Calculated properties

Calculations on hexagonal Mg2SnN in #194 with HSE06 yield a computed band gap including spin-orbit coupling of 0.00 eV.
With r2SCAN, we obtain for monoclinic NiPtGe2 in #11 a Ni-site V_zz of -2.41 ×10²¹ V/m², a Ni quadrupolar asymmetry parameter η_Q of 0.12, an absolute value of eQV_zz/h at the nickel nucleus of 9.42 MHz and a highest ν_NQR(Ni) of 4.72 MHz.
Calculations on monoclinic C6H10Cl2N2 in #15 with HSE06 yield a computed bandgap of 5.33 eV.
With r2SCAN, we obtain for Sc3Pd12Al in P4/mmm a real part of the dielectric function at 633 nm of 17 and an imaginary part of the dielectric function at 633 nm of 26.
With r2SCAN, we obtain for tetragonal Ca2NiCoN2 in #136 an orbital-resolved DOS at E_F for Ca 3d (eV⁻¹ per Ca atom) of 0.069, an orbital-resolved DOS at E_F for Ni 3d (eV⁻¹ per Ni atom) of 0.62, an orbital-resolved DOS at E_F for Co 3d (eV⁻¹ per Co atom) of 0.19 and an orbital-resolved DOS at E_F for N 2p (eV⁻¹ per N atom) of 0.20.
With r2SCAN, we obtain for cubic Nb6PdGa in #200 a modulus of rigidity (G) of 72.1 GPa, an elastic modulus (E) of 191 GPa, a Poisson ratio (ν) of 0.33, a theoretical density of 8.82 g/cm^3, an inverse volume compressibility of 184 GPa and a universal anisotropy index A^U of 0.42.
Calculations on CoN2Se2 in C2/m with r²SCAN+rVV10 (remark: elastically unstable) yield a C46 of 2.5 GPa.
Calculations on tetragonal ZrNb4Mo5 in #123 with r2SCAN yield an average Bader charge of Zr of 1.06 e, an average Bader charge of Nb of 0.57 e and an average Bader charge of Mo of -0.66 e.